DFT results

crystal & space group & functional & remark & net magnetic moment μ [μB per atom] \\
\hline
InZnAsSe & R3m & r²SCAN+rVV10 & - & 0.00 \\
Ti2AgGa4Al & P4/mmm & r2SCAN & - & 0.00 \\
VCuO$_{4}$ & Imma & r²SCAN+U+rVV10 & - & 0.00 \\
Y-247 (Cu$_{7}$Y$_{2}$Ba$_{4}$O$_{14}$) & - & r2SCAN & - & 0.00 \\
SnCaSe$_{2}$ & Cmcm & optB86b-vdW & - & 0.00 \\
SnAlPtPdNiHf$_{3}$Sb & Cm & r2SCAN & - & 0.00 \\
SnTh$_{3}$O$_{7}$ & P4/nmm & r2SCAN & - & 0.00 \\
Ga$_{2}$Pd$_{6}$Mg$_{3}$Sb & I4/mmm & PBEsol & - & 0.00 \\
hexagonal EuHg$_{4}$P$_{12}$Te & P$\bar{6}$ & r²SCAN+rVV10 & the magnetic order is undecided & 0.39 \\
VLi$_{2}$O$_{3}$ & C2/m & r²SCAN+U & - & 0.00 \\
Ni$_{2}$Co & P6$_{3}$/mmc & r2SCAN & - & 1.13 \\
Th$_{2}$CaN$_{3}$F & Cmcm & r²SCAN+rVV10 & - & 0.00 \\
Ca$_{6}$SrRb$_{2}$ & P$\bar{3}$m1 & r²SCAN+rVV10 & the magnetic order is undecided & 0.00 \\
Zr4C2ON & R-3m & r2SCAN & - & 0.00 \\
PbC$_{2}$O$_{6}$ & I$\bar{4}$2d & r2SCAN & - & 0.00 \\
Ir$_{3}$Ga$_{2}$PdO$_{12}$ & Cmmm & r2SCAN & - & 0.05 \\